According to PET-OMat-S (machine-learned potential), the Bi_Te defect in USbTe (P4/nmm) (1 in 8) has a substitution energy E_sub of 1.38 eV.
According to hybrid DFT (HSE06), P substituting for O (site 1 of 3) in Mg5ZnO6 (R32) (1 in 24) (remark: doubtful: it includes the strain energy of another functional's geometry) has a substitution energy E_sub of 8.76 eV.
According to MACE-MPA-0 (machine-learned potential), Cl substituting for Se in a sheet of Mo2SSeTe2 (1 in 6) has a substitution energy E_sub of 0.14 eV.
At the DFT (r2SCAN) level, Ca substituting for Pd in PdSe2 (Pa-3) (1 in 8) (remark: doubtful) shows a substitution energy E_sub of -2.65 eV.